At the AM05 level, a Cu atom occupying a Fe lattice site in FePtNi6 [Fm-3m, cubic] (1 in every 4 substituted) shows a density of states within about 0.4 eV of the Fermi energy of 1.187 states/eV per atom, a degree of spin polarisation around EF of -53.93 %, a net spin magnetisation per cell of 24.98 μB and a max. atomic spin moment ms of 2.948 μB.
At the DFT (PBE) level, a C atom occupying a N lattice site (next to 5 Hf and 1 Ti) in ordered Hf0.5Ti0.5N [P4/nmm, tetragonal] (doped with 12.5% carbon) shows a density of states within about 0.4 eV of the Fermi energy of 0.374 states/eV per atom.
At the DFT (PBE) level, K6InAs3 [P21/m, monoclinic] shows a theoretical density of 2.752 g cm⁻³, a nearest-neighbor distance averaged over all atoms of 3.087 Å, a lattice parameter a of 10.27 Å, a unit-cell edge length b of 5.883 Å, a unit-cell parameter c of 11.67 Å and a lattice parameter β (conventional cell) of 100.6 °.
At the PBE+rVV10L level, a (111) film of Zr3Al (about 8 Å thick, with Tl for the outermost Al) shows a density of states within about 0.2 eV of the Fermi energy of 1.698 states/eV per atom.
At the PW91 level, Mg2CdZn3O6 [R3] (remark: doubtful: it includes the strain energy of another functional's geometry) shows an E_form of -1.84 eV atom⁻¹.
According to r2SCAN+rVV10, a Ta atom occupying a W lattice site (site 1 of 3) in ordered WSe1.5Te0.5 [Cm, monoclinic] (1 in every 8 substituted) has an energy of substitution of -1.03 eV.
At the SevenNet-l3i5+D3(BJ) (machine-learned potential) level, a neutral vacancy on the Ti sublattice (site 1 of 2) in Ti2Si3C5 [R3m, rhombohedral] (40-atom simulation cell, with respect to the elemental phases) shows an energy of formation of 6.12 eV.
At the DFT (PBEsol) level, Fe4Ni [Fmmm, orthorhombic] shows an average volume per atom of 10.8 Å³/atom.
According to HSEsol, the (11-20) surface of SnSi3 [R3m] (6.1 Å film, hydrogen-capped) has a calculated minimum direct energy gap of 2.045 eV.
At the DFT (PBE) level, N substituting for O (site 1 of 2) in GeSiO4 [C2221] (6.25% N) shows a net spin magnetisation per cell of 1 μB and a max. atomic spin moment ms of 0.564 μB.
At the PET-OMat-S (machine-learned potential) level, a sheet of ZnCo3Br8 shows an E_form of -0.57 eV atom⁻¹.
According to HSEsol, CuYOS(11-20) [R3m, rhombohedral] (d_slab = 5.7 Å) has a calculated minimum direct energy gap of 2.705 eV.
According to PBE0@PBE, a sheet of ordered In0.5Ga0.5Se [P3m1, trigonal] (N = 2 layers) (remark: doubtful) has an EA of 3.81 eV.
At the DFT (LDA) level, a neutral vacancy on the O sublattice (site 2 of 3) in MgZn2O3 [P21, monoclinic] (24-atom simulation cell, with respect to the elemental phases) shows an energy of formation of 5.47 eV.
At the DFT (PBEsol) level, a neutral vacancy on the Zn sublattice (site 2 of 2) in ordered Mg0.5Zn0.5O [P3m1, trigonal] (supercell size: 32 atoms) shows a mean outward NN displacement Δr around the defect of 0.174 Å and a largest host-atom relaxation distance of 0.228 Å.
At the PET-OMat-S+D3(BJ) (machine-learned potential) level, HfZr2Se6 [P-31m, trigonal] shows an average volume per atom of 24.3 Å³/atom.
According to DFT (PBEsol), an Ag atom occupying a Li lattice site (next to 2 Fe, 4 Li and 4 N) in Li3FeN2 [C2/c, monoclinic] (1 in every 12 substituted) has a density of states within about 0.4 eV of the Fermi energy of 0.399 states/eV per atom, a degree of spin polarisation around EF of -26.61 %, a net spin magnetisation per cell of 3.664 μB and a max. atomic spin moment ms of 1.179 μB.
At the DFT (r2SCAN) level, ScAlO3 [R3c, rhombohedral] (remark: doubtful: it includes the strain energy of another functional's geometry) shows an E_form of -3.51 eV atom⁻¹.
At the DFT (LDA) level, a P atom occupying a C lattice site in Co2C [Pnnm, orthorhombic] (doped with 12.5% phosphorus) shows a density of states within about 0.4 eV of the Fermi energy of 0.832 states/eV per atom.
At the r2SCAN+D3(BJ) level, In5GaSe6 [Cm, monoclinic] shows a direction-averaged hole mass mh (harmonic mean) of 0.237 m0.
According to DFT (PBE), VCo2Sn [Fm-3m, cubic] (remark: doubtful: the average over energy may be far from the value at the Fermi level itself, and can even change the other way) has a degree of spin polarisation around EF of 57.75 %.
At the PET-OMAD-S (machine-learned potential) level, AuInSe2 [R3m, rhombohedral] shows an elastic constant C44 of 6.96 GPa, a Poisson's ratio (Hill) of 0.384, a longitudinal wave velocity of the polycrystalline aggregate of 3.059 km/s, a polycrystalline transverse sound velocity of 1.330 km/s and a Debye temperature from elastic constants of 148.6 K.
At the DFT (LDA) level, ordered Hg0.5Zn0.5F2(100) [Cmmm, orthorhombic] (d_slab = 14.0 Å) shows a specific surface energy of 0.44 J/m^2.
At the PBE+D3(BJ) level, a sheet of TlGaTeS [R3m, rhombohedral] (N = 2 layers) shows a work function Φ of 4.56 eV.